{"compound": "otherwise H-covered Ge(001)-2×1", "system": "reaction GeH3Cl(g) → GeH3* + Cl* (dissociative adsorption) at the two atoms of one dimer (bare Ge and bare Ge), 2.56 nm² cell", "method": "HSE06-D3(BJ)//r²SCAN+rVV10 with a ωB97M-V cluster correction", "remark": "not checked against measurements", "adsorption energy before reaction, E(adsorbed) − E(separated) [eV]": -0.77, "energy of reaction, from isolated reactants to product [eV]": -2.11}